Simulation summary

formula & system & method & remark & result \\
\hline
SiH2CH3 adsorbed on Si-terminated tetragonal MoSi2(112) precovered with 4.0 PF3 per nm² & 1.24 nm² cell & rev-vdW-DF2 & the surface itself rearranges; the layer rearranges into a lower form than its reference; an adsorbed state may be short-lived; the layer has a lower arrangement that the search missed; the search may have missed a lower arrangement of the layer & shortest bond from adsorbate Si to surface Si 2.37 Å; C-H bond length within the adsorbate 1.10 Å; C-Si bond length within the adsorbate 1.87 Å; Si-H bond length within the adsorbate 1.50 Å \\
SiH$_3$SiH$_2$ on Si-terminated Mo$_3$Si(110) with 4.4 Cl atoms per nm² preadsorbed & 1.35 nm² cell & rev-vdW-DF2 & the layer rearranges into a higher form than its reference, and a lower one may exist; an adsorbate has partly split; an adsorbed state may be short-lived & shortest bond from adsorbate Si to surface Si 2.31 Å; shortest bond from adsorbate Si to surface Mo 2.52 Å; shortest bond from adsorbate H to surface Mo 1.81 Å; longest Si-H bond length within the adsorbate 1.72 Å; Si-Si bond length within the adsorbate 2.70 Å \\
SiH$_2$CH$_3$ on Ni/Si-terminated NiSi(111) with 8.6 preadsorbed CO per nm² & 1.16 nm² cell & rev-vdW-DF2 & the surface itself rearranges; the layer rearranges into a higher form than its reference, and a lower one may exist & shortest bond from adsorbate Si to surface Si 2.39 Å; C-H bond length within the adsorbate 1.10 Å; C-Si bond length within the adsorbate 1.87 Å; longest Si-H bond length within the adsorbate 1.50 Å \\
SiHI$_2$ on Si-terminated C54 TiSi$_2$(111) with a preadsorbed iodine density of 5.9 × 10¹⁴ atoms/cm² & 1.36 nm² cell & rev-vdW-DF2 & the surface itself rearranges; the layer rearranges into a higher form than its reference, and a lower one may exist; the layer has a lower arrangement that the search missed & shortest bond from adsorbate Si to surface Si 2.38 Å; longest I-Si bond length within the adsorbate 2.50 Å; Si-H bond length within the adsorbate 1.49 Å \\
SiCl on Ni-terminated δ-Ni$_2$Si(100) (b < a < c setting) with 15.3 Si nm⁻² preadsorbed & 1.05 nm² cell & rev-vdW-DF2 & the surface itself rearranges & shortest bond from adsorbate Si to surface Si 2.33 Å; Si-Cl bond length within the adsorbate 2.08 Å \\
SiH2Cl adsorbed on Si-terminated NbSi2(10-12) precovered with 3.9 N(CH3)2 per nm² & 1.53 nm² cell & rev-vdW-DF2 & - & shortest bond from adsorbate Si to surface Si 2.41 Å; shortest bond from adsorbate Si to surface Nb 2.60 Å; shortest bond from adsorbate H to surface Nb 1.85 Å; longest Si-H bond length within the adsorbate 1.73 Å; Si-Cl bond length within the adsorbate 2.14 Å \\